Q: What does r2SCAN+rVV10 give for Bi1 La4 Te7 (P-4m2, No. 115)?
A: The cell volume per atom is 32.0 A^3/atom.

Q: What does r²SCAN give for Ag7 Se3 Te1 (Cm, No. 8)?
A: The cell volume per atom is 23.4 A^3/atom.

Task: estimate the r²SCAN result for Ni2Cu8Zn (C2/m).
Answer: cell volume per atom 11.3 A^3/atom

Task: estimate the r2SCAN+U result for Ca2 Fe3 La1 O8 (Pmc21, No. 26).
Answer: cell volume per atom 12.3 A^3/atom